When a Cr-for-Ta substitution (Cr_Ta) in tantalum pentoxide (Ta2O5) (Pmmn) (25% Cr doping) is calculated with GGA-PBEsol, the total spin magnetic moment of the cell is 1 μB.
When an Al-for-Mo substitution (Al_Mo) (site 2 of 2) in β′-molybdenum trioxide (sublattice concentration 1/8) is calculated with r²SCAN, the total spin magnetic moment of the cell is 3 μB and the largest atomic spin magnetic moment is 0.885 μB.
When a Cl-for-S substitution (Cl_S) (site 4 of 4) in Zr2TiVS8 (P2/m) (sublattice concentration 1/16) is calculated with HSE12, the total spin magnetic moment of the cell is 3 μB and the largest atomic spin magnetic moment is 1.801 μB.
We ran r²SCAN on a neutral S vacancy (V_S) in Mn2SCl2 (C2/m) (periodic cell with 30 atoms) and found that its total spin magnetic moment of the cell is 0.000 μB and its largest atomic spin magnetic moment is 4.466 μB.
When a Cd-for-Ga substitution (Cd_Ga) (site 2 of 4) in In2Ga4P5As (P3m1) (sublattice concentration 1/16) is calculated with optB88-vdW (remark: doubtful), the total spin magnetic moment of the cell is 0.000 μB and the largest atomic spin magnetic moment is 0.000 μB.
We ran HSE on a P-for-Se substitution (P_Se) in ordered MoS0.5Se0.5Te (P1) (sublattice concentration 1/6) (remark: doubtful) and found that its total spin magnetic moment of the cell is 0.250 μB and its largest atomic spin magnetic moment is 0.047 μB.
We ran GGA-PBEsol on a Nb-for-Ti substitution (Nb_Ti) (8-fold site) in Ti6MoCo5 (Immm) (sublattice concentration 1/12) (remark: doubtful: the k-mesh, or the interpolation on it, may be too coarse) and found that its total spin magnetic moment of the cell is 4.19 μB.
We ran r²SCAN on a Se-for-As substitution (Se_As) in Na3AlAs2 (Ibam) (sublattice concentration 1/16) (remark: doubtful: the moment doesn't fit the electron count, so bands are partly filled on this k-mesh) and found that its total spin magnetic moment of the cell is 0.523 μB and its largest atomic spin magnetic moment is 0.034 μB.
We ran r2SCAN+rVV10 on a neutral Cl self-interstitial (Cl_i) in Li2AgMnCl6 (P1) (periodic cell with 30 atoms) and found that its total spin magnetic moment of the cell is 11 μB and its largest atomic spin magnetic moment is 3.781 μB.
When a Re-for-Zr substitution (Re_Zr) (4-fold site) in Zr3GeO8 (I-42m) (sublattice concentration 1/12) is calculated with LDA, the total spin magnetic moment of the cell is 0.999 μB and the largest atomic spin magnetic moment is 0.739 μB.
We ran r²SCAN on a Sc-for-Mg substitution (Sc_Mg) in magnesium peroxide (MgO2) (Pa-3) (sublattice concentration 1/16) and found that its total spin magnetic moment of the cell is 1 μB and its largest atomic spin magnetic moment is 0.123 μB.
We ran GGA-PBEsol on a neutral Rb vacancy (V_Rb) in Rb2AsOF5 (I4mm) (periodic cell with 36 atoms) and found that its total spin magnetic moment of the cell is 1 μB and its largest atomic spin magnetic moment is 0.221 μB.
When Ge substituting for Al (site 2 of 3) in In3Al3N5P (Cm) (1 in 9) is calculated with BEEF-vdW (remark: doubtful), the total spin magnetic moment of the cell is 0.333 μB and the largest atomic spin magnetic moment is 0.093 μB.
We ran r²SCAN on a Re-for-W substitution (Re_W) in scheelite-type barium tungstate (sublattice concentration 1/4) and found that its total spin magnetic moment of the cell is 1 μB and its largest atomic spin magnetic moment is 0.673 μB.
We ran r²SCAN on neutral interstitial B (B_i) in Ta2NbMoCo8 (P3m1) (periodic cell with 36 atoms) (remark: doubtful: two programs disagree under PBEsol) and found that its total spin magnetic moment of the cell is 40.21 μB.
When a Pb-for-Bi substitution (Pb_Bi) in LuBi2O4At (P4/mmm) (sublattice concentration 1/8) is calculated with HSE (remark: doubtful), the total spin magnetic moment of the cell is 0.000 μB and the largest atomic spin magnetic moment is 0.000 μB.
We ran r²SCAN on a Se-for-I substitution (Se_I) (site 3 of 3) in Ba4PI5 (P-1) (sublattice concentration 1/15) and found that its total spin magnetic moment of the cell is 1 μB.
When a Mo-for-Sn substitution (Mo_Sn) in rutile tin dioxide (P42/mnm) (sublattice concentration 1/8) is calculated with GGA-PBEsol (remark: doubtful: the moment doesn't fit the electron count, so bands are partly filled on this k-mesh), the total spin magnetic moment of the cell is 1.626 μB and the largest atomic spin magnetic moment is 1.270 μB.
When a S-for-Br substitution (S_Br) in a sheet of rhodium(III) bromide (RhBr3) (sublattice concentration 1/24) is calculated with r²SCAN, the total spin magnetic moment of the cell is 1 μB and the largest atomic spin magnetic moment is 0.435 μB.
When Zn substituting for In in delafossite CuInO2 (R-3m) (1 in 7) is calculated with rSCAN, the total spin magnetic moment of the cell is 1 μB and the largest atomic spin magnetic moment is 0.143 μB.
When a Fe-for-Ru substitution (Fe_Ru) in Y5Ru2O12 (C2/m) (sublattice concentration 1/4) is calculated with HSE (remark: doubtful: two programs disagree under PBEsol), the total spin magnetic moment of the cell is 12 μB and the largest atomic spin magnetic moment is 3.408 μB.
We ran GGA-PBEsol on a neutral Ga vacancy (V_Ga) in ordered Ga0.2Al0.8N (Cm) (periodic cell with 50 atoms) and found that its total spin magnetic moment of the cell is 3 μB and its largest atomic spin magnetic moment is 0.490 μB.
We ran GGA-PBEsol on a neutral Bi vacancy (V_Bi) in Na3Ba3PBi2 (P31m) (periodic cell with 27 atoms) (remark: doubtful: the moment doesn't fit the electron count, so bands are partly filled on this k-mesh) and found that its total spin magnetic moment of the cell is 0.750 μB and its largest atomic spin magnetic moment is 0.036 μB.
When a Cd-for-Cu substitution (Cd_Cu) in Cu2ZnI4 (I-42m) (sublattice concentration 1/10) is calculated with GGA-PBEsol (remark: doubtful: the moment doesn't fit the electron count, so bands are partly filled on this k-mesh), the total spin magnetic moment of the cell is 0.750 μB and the largest atomic spin magnetic moment is 0.262 μB.